Calculated properties

Rb<sub>2</sub>K<sub>2</sub>H<sub>3</sub>(OH) (Fmm2, orthorhombic)
functional: the Bethe-Salpeter equation (on r²SCAN's bands)
E<sub>b</sub>^BSE (lowest singlet exciton): 1.134 eV
energy separation from S<sub>1</sub> to the first bright excitonic state: 0.000 meV
total oscillator strength of the lowest bright exciton: 2.14 per nm³
lowest bright exciton oscillator strength for optimally polarised light: 6.4 per nm³
ΔE<sub>ST</sub>: 593.2 meV

HgSO<sub>3</sub>F (P-1, triclinic)
functional: the Bethe-Salpeter equation (on r²SCAN's bands)
E<sub>b</sub>^BSE (lowest singlet exciton): 1.356 eV
energy separation from S<sub>1</sub> to the first bright excitonic state: 0.000 meV
energy of the first non-dark singlet exciton relative to the lowest singlet: 0.000 meV
total oscillator strength of the lowest bright exciton: 4.34 per nm³
lowest bright exciton oscillator strength for optimally polarised light: 13.0 per nm³
ΔE<sub>ST</sub>: 963.2 meV

SnB2O3F2 (P31m), gap: G0W0
functional: the Bethe-Salpeter equation (on r²SCAN's bands)
E<sub>b</sub>^BSE (lowest singlet exciton): 0.923 eV
energy separation from S<sub>1</sub> to the first bright excitonic state: 0.000 meV
total oscillator strength of the lowest bright exciton: 9.64 per nm³
lowest bright exciton oscillator strength for optimally polarised light: 14.5 per nm³
ΔE<sub>ST</sub>: 1431.1 meV

SnGeF<sub>4</sub> (C2, monoclinic)
functional: the Bethe-Salpeter equation (on r²SCAN's bands)
E<sub>b</sub>^BSE (lowest singlet exciton): 0.777 eV
energy separation from S<sub>1</sub> to the first bright excitonic state: 0.000 meV
energy of the first non-dark singlet exciton relative to the lowest singlet: 0.000 meV
total oscillator strength of the lowest bright exciton: 4.54 per nm³
lowest bright exciton oscillator strength for optimally polarised light: 13.6 per nm³
ΔE<sub>ST</sub>: 1095.5 meV

ZnCl2 (I4/mcm)
functional: the Bethe-Salpeter equation (on r²SCAN's bands)
E<sub>b</sub>^BSE (lowest singlet exciton): 0.896 eV
energy separation from S<sub>1</sub> to the first bright excitonic state: 0.000 meV
energy of the first non-dark singlet exciton relative to the lowest singlet: 0.000 meV
total oscillator strength of the lowest bright exciton: 3.33 per nm³
lowest bright exciton oscillator strength for optimally polarised light: 5.0 per nm³
ΔE<sub>ST</sub>: 545.1 meV

CeAc<sub>2</sub>O<sub>4</sub>F<sub>2</sub> (P-3m1, trigonal)
functional: the Bethe-Salpeter equation (on r²SCAN's bands)
E<sub>b</sub>^BSE (lowest singlet exciton): 0.991 eV
energy separation from S<sub>1</sub> to the first bright excitonic state: 13 meV
total oscillator strength of the lowest bright exciton: 0.44 per nm³
lowest bright exciton oscillator strength for optimally polarised light: 0.7 per nm³
ΔE<sub>ST</sub>: 175.3 meV

Cs<sub>2</sub>TiGe<sub>3</sub>O<sub>9</sub> (P-6c2, hexagonal), gap: G0W0
functional: the Bethe-Salpeter equation (on r²SCAN's bands)
E<sub>b</sub>^BSE (lowest singlet exciton): 1.375 eV
energy separation from S<sub>1</sub> to the first bright excitonic state: 0.000 meV
energy of the first non-dark singlet exciton relative to the lowest singlet: 0.000 meV
total oscillator strength of the lowest bright exciton: 0.14 per nm³
lowest bright exciton oscillator strength for optimally polarised light: 0.4 per nm³
ΔE<sub>ST</sub>: 167.5 meV

InSbO<sub>3</sub> (R-3, rhombohedral)
functional: the Bethe-Salpeter equation (on r²SCAN's bands)
E<sub>b</sub>^BSE (lowest singlet exciton): 0.728 eV
energy separation from S<sub>1</sub> to the first bright excitonic state: 0.000 meV
energy of the first non-dark singlet exciton relative to the lowest singlet: 0.000 meV
total oscillator strength of the lowest bright exciton: 3.19 per nm³
lowest bright exciton oscillator strength for optimally polarised light: 4.8 per nm³
ΔE<sub>ST</sub>: 445.0 meV

wolframite-type GaNbO<sub>4</sub>
functional: the Bethe-Salpeter equation (on r²SCAN's bands)
E<sub>b</sub>^BSE (lowest singlet exciton): 0.612 eV
energy separation from S<sub>1</sub> to the first bright excitonic state: 83 meV
total oscillator strength of the lowest bright exciton: 1.47 per nm³
lowest bright exciton oscillator strength for optimally polarised light: 4.4 per nm³
ΔE<sub>ST</sub>: 160.1 meV

SnBrF3 (Cmc21)
functional: the Bethe-Salpeter equation (on r²SCAN's bands)
E<sub>b</sub>^BSE (lowest singlet exciton): 0.884 eV
energy of the first non-dark singlet exciton relative to the lowest singlet: 0.000 meV
ΔE<sub>ST</sub>: 254.9 meV

Cs3MgH5 (I4/mcm)
functional: the Bethe-Salpeter equation (on r²SCAN's bands)
E<sub>b</sub>^BSE (lowest singlet exciton): 0.534 eV

Zn(CN)(NH<sub>2</sub>) (Pmc2<sub>1</sub>, orthorhombic)
functional: the Bethe-Salpeter equation (on r²SCAN's bands)
E<sub>b</sub>^BSE (lowest singlet exciton): 0.905 eV
energy separation from S<sub>1</sub> to the first bright excitonic state: 0.000 meV
energy of the first non-dark singlet exciton relative to the lowest singlet: 0.000 meV
total oscillator strength of the lowest bright exciton: 0.57 per nm³
lowest bright exciton oscillator strength for optimally polarised light: 1.7 per nm³
ΔE<sub>ST</sub>: 76.6 meV